triclinic C20H40CuN6O6 in P-1
functional: r2SCAN+rVV10
E_f: -0.2 eV per atom

hexagonal Cd1 Nd1 Tl1 in P63/mmc
functional: DFT (r2SCAN)
E_f: -0.4 eV per atom